With PBEsol, we obtain for monoclinic PbCd2SeTe2 (Cm) (+1.5% uniaxial strain along [010], other dimensions held) a minimum optical phonon frequency ω_min at the Γ point (imaginary modes negative) of 23.25 cm⁻¹, a mean electronic dielectric constant ε_∞ of 8.638 and a long-wavelength refractive index n_∞ averaged over polarisation directions of 2.939.

Calculations on calcite-type magnesium carbonate (-3% uniaxial strain along [1-100]) with PBEsol yield a minimum optical phonon frequency ω_min at the Γ point (imaginary modes negative) of 208.1 cm⁻¹, an average κ_L at room temperature of 16.12 W/(m·K), a lattice thermal conductivity κ_⊥ (normal to c) at room temperature of 16.29 W/(m·K), a lattice contribution to the c-axis thermal conductivity at room temperature of 15.78 W/(m·K) and an orientation-averaged phonon thermal conductivity at room temperature for isotopically pure material of 16.42 W/(m·K). In the lab, unstrained MgCO3 (magnesite, R-3c) shows a thermal conductivity of 5.83 W/(m K) (polycrystal, 298 K, average over crystal orientations) and a thermal conductivity of 5.84 W/(m K) (293 K).

With r2SCAN+D3(BJ), we obtain for vacancy-ordered double perovskite rubidium hexachlorostannate(IV) (+1% uniaxial strain along [001]) a minimum optical phonon frequency ω_min at the Γ point (imaginary modes negative) of 30.08 cm⁻¹, a mean electronic dielectric constant ε_∞ of 2.809, a long-wavelength refractive index n_∞ averaged over polarisation directions of 1.676 and a birefringence (n_e − n_o) of 0.000. Experiment gives unstrained Rb2SnCl6 (Fm-3m) a refractive index of 1.658 (at 589 nm).

Calculations on cubic TaFe2In (Fm-3m) with HSE06 yield a minimum optical phonon frequency ω_min at the Γ point (imaginary modes negative) of 167.2 cm⁻¹.

With PBEsol, we obtain for trigonal ScPbIO6 (P312) a minimum optical phonon frequency ω_min at the Γ point (imaginary modes negative) of 72.53 cm⁻¹, a mean electronic dielectric constant ε_∞ of 4.706 and a long-wavelength refractive index n_∞ averaged over polarisation directions of 2.169.

Calculations on tetragonal ZrRhAu2 (P4/mmm) with PET-OMat-S (machine-learned potential) yield a minimum optical phonon frequency ω_min at the Γ point (imaginary modes negative) of 69.13 cm⁻¹.

Calculations on rhombohedral LiSc2NbO6 (R3) (+4.5% biaxial strain in the (0001) plane) with MACE-MPA-0 (machine-learned potential) yield a minimum optical phonon frequency ω_min at the Γ point (imaginary modes negative) of 136.1 cm⁻¹.

With PBEsol, we obtain for orthorhombic Cd4Se2STe (Cmmm) (remark: doubtful) a minimum optical phonon frequency ω_min at the Γ point (imaginary modes negative) of -40.75 cm⁻¹.